Q: What does r2SCAN ΔSCF give for a tellurium divacancy (VTe–VTe) in cadmium telluride (charge 0, atom: Te with 4 Cd at 2.81 to 2.99 Å, 4.5 Å from the defect) (remark: such values missed their lab check, which had only other elements)?
A: The change in tellurium 3d binding energy from its perfect-crystal value is -0.22 eV, the initial-state Te 3d binding-energy shift with respect to the pristine crystal is -0.18 eV and the final-state term of the Te 3d CLS (referenced to the defect-free bulk) is -0.04 eV.